Calculated properties

crystal & case & method & remark & result \\
\hline
V_O filled by two H in amorphous In-Ga-Zn-O, In:Ga:Zn = 1:1:4 & average over sites & DFT-r2SCAN & a learned potential made the glass; not checked against measurements & ΔE$_{fill}$ per H from H$_2$ gas, empty vacancy q = 0, filled vacancy q = 0, E$_F$ at CBM (negative = energetically favourable) 0.02 eV; ΔE$_{fill}$ per H from H$_2$ gas, empty vacancy q = +2, filled vacancy q = 0, E$_F$ at CBM (negative = energetically favourable) 0.05 eV \\
an O vacancy holding two H in amorphous Ga2O3 & mean over sites & DD-PBE0 & a learned potential made the glass; not checked against measurements & ΔE$_{fill}$ per H from H$_2$ gas, empty vacancy q = 0, filled vacancy q = 0, E$_F$ at CBM (negative = energetically favourable) 0.24 eV; ΔE$_{fill}$ per H from H$_2$ gas, empty vacancy q = +2, filled vacancy q = 0, E$_F$ at CBM (negative = energetically favourable) -1.25 eV \\
O vacancy holding one H in amorphous In-Ga oxide (In:Ga = 3:1) & 5-site average, 4 In around the site & DFT-HSE06 & a learned potential made the glass; not checked against measurements & ΔE$_{fill}$ per H from H$_2$ gas, empty vacancy q = 0, filled vacancy q = +1, E$_F$ at CBM (negative = energetically favourable) -0.51 eV; ΔE$_{fill}$ per H from H$_2$ gas, empty vacancy q = +2, filled vacancy q = +1, E$_F$ at CBM (negative = energetically favourable) 0.08 eV \\
O vacancy occupied by a single H atom in a-InGaZnO$_4$ & mean over 3 sites with 1 In + 1 Ga + 2 Zn around the site & DFT-HSE06 & a learned potential made the glass; not checked against measurements & ΔE$_{fill}$ per H from H$_2$ gas, empty vacancy q = +2, filled vacancy q = +1, E$_F$ at CBM (negative = energetically favourable) -0.35 eV \\
O vacancy holding one H in amorphous In-Ga oxide (In:Ga = 1:5) & 10-site average, 3 Ga around the site & DFT-HSE06 & a learned potential made the glass; not checked against measurements & ΔE$_{fill}$ per H from H$_2$ gas, empty vacancy q = 0, filled vacancy q = +1, E$_F$ at CBM (negative = energetically favourable) 0.00 eV; ΔE$_{fill}$ per H from H$_2$ gas, empty vacancy q = +2, filled vacancy q = +1, E$_F$ at CBM (negative = energetically favourable) -0.72 eV \\
an O vacancy holding one H in amorphous Ga-Zn oxide (Ga:Zn = 2:1) & mean over sites & DD-PBE0 & a learned potential made the glass; not checked against measurements & ΔE$_{fill}$ per H from H$_2$ gas, empty vacancy q = 0, filled vacancy q = +1, E$_F$ at CBM (negative = energetically favourable) 0.62 eV; ΔE$_{fill}$ per H from H$_2$ gas, empty vacancy q = +2, filled vacancy q = +1, E$_F$ at CBM (negative = energetically favourable) -1.50 eV \\
O vacancy holding one H in amorphous Ga-Zn oxide (Ga:Zn = 1:2) & average over sites & DFT-HSE06 & a learned potential made the glass; not checked against measurements & ΔE$_{fill}$ per H from H$_2$ gas, empty vacancy q = 0, filled vacancy q = +1, E$_F$ at CBM (negative = energetically favourable) -0.05 eV; ΔE$_{fill}$ per H from H$_2$ gas, empty vacancy q = +2, filled vacancy q = +1, E$_F$ at CBM (negative = energetically favourable) -1.10 eV \\
an O vacancy holding one H in amorphous In-Ga-Zn oxide (In:Ga:Zn = 10:1:1) & mean over 3 sites with 4 In around the site & DFT-HSE06 & a learned potential made the glass; not checked against measurements & ΔE$_{fill}$ per H from H$_2$ gas, empty vacancy q = +2, filled vacancy q = +1, E$_F$ at CBM (negative = energetically favourable) -0.26 eV \\